First-principles data

We ran rVV10 on a sheet of VSnSSe3 [Pm] (2 layers) (remark: doubtful: the cells may differ in a second way, such as a distortion that only some of them made, so their differences needn't come from the stated change) and found that its cleavage energy is 0.44 J/m2. When a sheet of In2ZrI6 (indium zirconium iodide) [#148] (1 layer) is calculated with r2SCAN+rVV10, the cleavage energy is 0.20 J/m2. When a sheet of SiTe [R-3m] (2 layers) is calculated with rVV10, the cleavage energy is 0.40 J/m2. We ran optB88-vdW on a sheet of Hf3Se2 [I4/mmm] (2 layers) and found that its cleavage energy is 0.52 J/m2. When a sheet of ZrSn2S4Se2 [C2/m] (1 layer) is calculated with HSE06+D3, the cleavage energy is 0.22 J/m2. When a sheet of Mo2 S1 Se1 Te2 [#8] (3 layers) is calculated with r2SCAN+D3(BJ), the cleavage energy is 0.47 J/m2. When a sheet of Al1 P1 Se3 [#146] (1 layer) is calculated with rVV10, the cleavage energy is 0.36 J/m2. When a sheet of 6H-PbI2 [P3m1] (2 layers) is calculated with r2SCAN+D3(BJ), the cleavage energy is 0.17 J/m2. When a sheet of S4 Se2 Ti1 Zr2 [#8] (1 layer) is calculated with PET-OMat-S+D3(BJ) (machine-learned potential), the cleavage energy is 0.44 J/m2. When a sheet of ordered MoS0.6Se1.4 [#8] (2 layers) is calculated with rVV10, the cleavage energy is 0.48 J/m2. We ran HSE06+D3 on a sheet of InBr3 [C2/m] (2 layers) and found that its cleavage energy is 0.13 J/m2. We ran r2SCAN+D3(BJ) on a sheet of Se6 Te1 Ti2 [#12] (3 layers) and found that its cleavage energy is 0.39 J/m2. We ran PET-OMAD-S+D3(BJ) (machine-learned potential) on a sheet of Ga2SeS [P-3m1] (3 layers) and found that its cleavage energy is 0.48 J/m2. When a sheet of At1 La1 O1 [#129] (2 layers) is calculated with PET-MAD-S 1.6+D3(BJ) (machine-learned potential), the cleavage energy is 0.34 J/m2. When a sheet of In1 S1 Sb1 [#12] (1 layer) is calculated with r2SCAN+D3(BJ), the cleavage energy is 0.31 J/m2. When a sheet of H2 I1 La1 [#166] (2 layers) is calculated with r2SCAN+D3(BJ), the cleavage energy is 0.25 J/m2.